Simulation summary

rev-vdW-DF2 run on CH2* → CH* + H* on Ru(10-11) finished: dTS(C-H), breaking bond = 1.45 Å, ν‡ (magnitude of the imaginary frequency, fixed slab) = 679 cm⁻¹, Q_ads^TS (Bader, net) = -0.57 e, ZPE difference between transition state and initial state = -0.08 eV